| Formula | Space group | Case | Theory | Remark | Result |
|---|---|---|---|---|---|
| rearranged form of amorphous SiO2 with free OH, after adsorbing 4.1 HF per nm² | - | removal of one surface atom as H2O(g), 1.45 nm² cell | HSE06//r²SCAN+rVV10 | not checked against measurements; a rebuilt layer, which a real surface needn't reach; an upper bound; one patch of a glass that a learned potential made | lowest-energy removal cost among the sites examined, any ligands taken off the surface 0.74 eV |
| pentatitanium trisilicide | P6₃/mcm, No. 193 | Be diffusing by the vacancy mechanism, Ti-substitutional, in a pair with V_Ti, rich limits at Δμ_i = 0 or zero vacancy formation energy, whichever is reached first, without other compounds | optB86b-vdW on r²SCAN geometries | the same calculation in r2SCAN missed its lab check; an upper bound; diffusion in real samples may be far faster | activation energy of diffusion with equilibrium vacancies, Ti-rich 5.14 eV; activation energy of diffusion with equilibrium vacancies, Si-rich 3.90 eV |
| Ge(100)-(2×1), with one SH and one H on each dimer, and every SH on the same side of the row | - | band of the Ge-S stretch of SH bonded to Ge (3 modes per cell) at the reacting site before the step S-H* + Hf(NMe2)4 → S-Hf(NMe2)3* + HNMe2, 1.3 nm² cell | rev-vdW-DF2 | - | intensity-weighted ⟨ν̃_harm⟩ 357 cm-1 |
| one N₂ molecule on suspended graphene with a pore of one removed hexagon (six atoms) | - | - | RPBE-D3(0) on r²SCAN+rVV10 geometries | r2SCAN+rVV10 missed its lab check on the few such cases measured; the molecule can also react with the sheet | physisorption energy (negative if bound) -0.112 eV |
| amorphous InGaZnO_x (In/Ga/Zn molar ratio 5/1/6) | - | O atom (bonded to 1 In and 2 Zn; to 2 In and 2 Zn without the defect; 2.69 Å from the defect) at an O vacancy (charge +2; the missing O was bonded to 4 Zn; nearest metals Zn at 2.0 Å, Zn at 2.1 Å, Zn at 2.1 Å, Zn at 2.3 Å and Ga at 3.3 Å) | r²SCAN | not checked against measurements; a learned potential made the glass; without the cell's charged background, about 0.2 eV higher per unit of positive charge; with the core hole its sign may differ | O 1s binding energy shift in the initial-state approximation, relative to the O mean in the pristine film 0.07 eV; initial-state oxygen 1s core-electron binding energy minus that of the same atom without the defect -0.20 eV |
| Rh(acac)(cod) adsorbed on Rh(211) precovered with 5.6 Al per nm² | - | 1.78 nm² cell, acac: acetylacetonate, cod: 1,5-cyclooctadiene | RPBE//rev-vdW-DF2 | the same calculation in rev-vdW-DF2 missed its lab check on clean surfaces; it may split as it lands | adsorption energy ΔE_ads (exothermic negative) -0.40 eV |
| isolated H atom adsorbed on the bare (101̄0) facet of wurtzite ZnO | - | - | r²SCAN+rVV10 | not checked against measurements; may depend on the cell and k-mesh | energy change on adsorbing an isolated atom on the surface (negative if bound) -2.351 eV |
| oxygen at an interstitial site near the junction of orthorhombic-phase Hf₀.₅Zr₀.₅O₂(100) and amorphous SiO₂ | - | 1.6 Å into the orthorhombic Hf0.5Zr0.5O2 from interface 2, bonded to 2 Hf + 1 O + 1 Zr at charge +2, bonded to 1 Hf + 2 Zr at charge -2 | TASK | one site in one model; the same calculation in HSE06 missed its lab check | thermodynamic transition level (+1/0) with respect to the valence band maximum of orthorhombic Hf₀.₅Zr₀.₅O₂ 0.46 eV |
| CHN(CH)CH₂CHN adsorbed on the Co/Si-terminated CoSi₂(110) surface | - | - | rev-vdW-DF2 | this method missed its lab check | formation energy taking CH₄(g), NH₃(g) and H₂(g) as reference states 5.08 eV |
| amorphous In-Ga oxide (In:Ga = 1:2) | - | Ga atom (bonded to 4 O; 3.57 Å from the defect) at an O vacancy holding one H (charge -1; as H on metal; the missing O was bonded to 2 In and 2 Ga; nearest metals In at 1.8 Å, Ga at 2.0 Å, In at 2.1 Å, Ga at 2.5 Å and Ga at 3.7 Å) | HSE06 on r²SCAN geometries | such values missed their lab check; a learned potential made the glass; metals trap two of the electrons, and in HSE06 such forms are almost never as stable as charge +1 | ⁷¹Ga quadrupole coupling constant (C_Q) -16.2 MHz |
| polar orthorhombic (Pca21) ZrO2 with Sc on 12.5% of the cation sites and compensating vacancies on 3.12% of the O sites | - | (001) film at -2% biaxial strain, one quasi-random Zr28Sc4O62 cell | PBEsol | not checked against measurements; the polar phase is strongly distorted | calculated bandgap (counting any defect levels) 3.6 eV |
| Sb on Si's site near the interface of SiO2 on Si0.75Ge0.25(001) strained to Si | - | 1.7 Å into the amorphous SiO2 from interface 1, at a site bonded to 4 O | HSE06 | one site in one model; includes a wider rearrangement of the stack; this method missed its lab check | vertical charge transition level above the Si₀.₇₅Ge₀.₂₅ VBM (charge +1 → 0) 0.69 eV; Franck-Condon shift in the final state of the +1 → 0 charge transition 0.63 eV; mass-weighted displacement ΔQ between charge states +1 and 0 5.2 amu^½ Å |
| IrCl(CO)₃ + H₂O₂ → Ir(OOH)(CO)₃ + HCl (gas-phase protonolysis) | - | - | transition-state theory with Eckart tunneling on ωB97M-V//ωB97X-D3(BJ) | this method missed its lab check on rates | log10 of the per-collision reaction probability at 100 °C in the high-pressure limit -13.7; log10 of the per-collision reaction probability at 200 °C in the high-pressure limit -12.0; log10 of the per-collision reaction probability at 300 °C in the high-pressure limit -10.9; log10 of the per-collision reaction probability at 400 °C in the high-pressure limit -10.1 |
| PZT 50/50 | R3m, No. 160 | Ag substitutional on Pb, Wyckoff site 3a, coordination number 9 with O ligands, mean distance 2.77 Å, optimal growth conditions for this dopant, elemental-referenced chemical potentials 0 eV (Ag) and -1.39 eV (Pb) | r²SCAN with HSE06 band edges | not checked against measurements | formation energy in the +1 charge state with the Fermi level at the valence band maximum 0.99 eV; formation energy in the -1 charge state with the Fermi level at the valence band maximum 2.54 eV; defect formation energy E^f for a mid-gap Fermi level 0.60 eV |
| zinc telluride | - | Rh substitutional on Zn | DD-RSH-CAM | this charge state isn't settled | Rh–Te nearest-neighbour bond length for charge +1 2.60 angstrom; displacement of Rh from the lattice site in charge state +1 0.05 angstrom; Rh–Te nearest-neighbour bond length for charge 0 2.63 angstrom; displacement of Rh from the lattice site in charge state 0 0.06 angstrom; Rh–Te nearest-neighbour bond length for charge -1 2.61 angstrom; displacement of Rh from the lattice site in charge state -1 0.27 angstrom |
| amorphous Si₃N₄ surface terminated with 4.3 NH₂ and 4.3 NH groups per nm² | - | band of the scissor of NH2 bonded to Si (4 modes per cell) at the reacting site after the step N-H* + SiMe3(NMe2) → N-SiMe3* + HNMe2, 1.2 nm² per periodic cell | PBEsol | not checked against measurements; one small patch, and a learned potential made the glass; the product may have lower forms | IR intensity per cell with the field normal to the surface 62 km/mol |
| amorphous In-Zn oxide (In:Zn = 5:1) | - | Zn atom (neighbours O at 1.92, 1.96 and 1.99 Å; H at 1.77 Å; nearest metal Zn at 2.80 Å; 1.77 Å from the defect) at an O vacancy holding one H (charge +1; as H on metal; the missing O was bonded to 1 In and 2 Zn; nearest metals Zn at 1.8 Å, Zn at 1.9 Å, In at 2.0 Å, In at 3.2 Å and In at 3.7 Å) | LAK on r²SCAN geometries | such values missed their lab check; a learned potential made the glass | QCC C_Q for Zn-67 -20.1 MHz; electric field gradient asymmetry parameter 0.75 |
| splitting of the silicon model compound Si(SiH₃)(OH)₂-SiH₃ at the Si-Si bond by HF in water | - | 1 further explicit water, etchant at 1 mol/L, associative path | LC-ωPBE-D3(BJ)/SMD//B3LYP-D4 | this method missed its lab check | free energy of the pre-reaction complex with respect to the isolated reactants at 25 °C 22.8 kJ mol⁻¹; G_rel of the 1st TS (Si–F formation with 2-fold H transfer, 25 °C, separated reactants as reference) 77.1 kJ mol⁻¹; free energy ΔG of the reaction intermediate referenced to infinitely separated reactants (adduct, 25 °C) 55.9 kJ mol⁻¹; ΔG(TS2) vs. separated reactants (Si-Si breaks, H transfer, 25 °C) 108.0 kJ mol⁻¹; ΔG of the product complex vs. separated reactants (25 °C) -102.9 kJ mol⁻¹ |
| gallium nitride | - | defect pair of interstitial F and a Ca substitutional on Ga, charge state -1, total spin 1/2, approximate point group C1 | HSE06 | - | total spin population on the Ca atoms 0.03 electrons; total spin population on the F atoms 0.04 electrons; total spin population on the Ga atoms -0.01 electrons; total spin population on the N atoms 0.94 electrons |
| tetragonal tin monoxide | - | interstitial Al | DD-RSH-CAM | a lower state may be missing; a charge may not be stable; a further charge may be stable; this method missed its lab check | most positive stable charge 1 e |
| alpha-quartz GeO2 | P3121 | P on Ge's site next to Y on Ge's site, charge +1, spin 1/2, about C1 symmetry, nucleus: Ge with 4 O at 1.71 to 1.77 Å, 4.04 Å from the atom with the most spin | PBEsol on HSE06 geometries | a lower, rearranged state exists | ⁷³Ge quadrupolar coupling constant 25.2 MHz; local spin population from Voronoi analysis 0.000 electrons |
| Ni₂Al₃ | P3̄m1, No. 164 | D5₁₃, tension along [0001] with the transverse and shear stresses relaxed to zero | r²SCAN | - | minimum phonon frequency over q-points commensurate with a small supercell at a tensile strain of 17.5% (excluding acoustic modes at Γ, imaginary given as negative) 1.97 THz |
| the reaction AlCpCl* → Al(Cp)* + Cl* on Al/Cu-terminated θ-CuAl2(101) | - | - | rev-vdW-DF2 | this method missed its lab check | transition-state energy relative to the adsorbed reactant 0.05 eV |
| amorphous InGaZnO_x (In/Ga/Zn molar ratio 2/1/2) | - | O atom (bonded to 2 Ga and 2 Zn; 3.55 Å from the defect) at an O vacancy holding one H (charge -1; as H on metal; the missing O was bonded to 1 In, 1 Ga and 1 Zn; nearest metals Ga at 1.8 Å, Zn at 1.9 Å, Zn at 2.5 Å, In at 2.7 Å and Ga at 3.6 Å) | r²SCAN | not checked against measurements; a learned potential made the glass; it may ionize in a larger cell; metals trap two of the electrons, and in HSE06 such forms are almost never as stable as charge +1; without the cell's charged background, about 0.2 eV higher per unit of positive charge; with the core hole its sign may differ | O 1s binding energy shift in the initial-state approximation, relative to the O mean in the pristine film -0.10 eV; initial-state oxygen 1s core-electron binding energy minus that of the same atom without the defect -0.26 eV |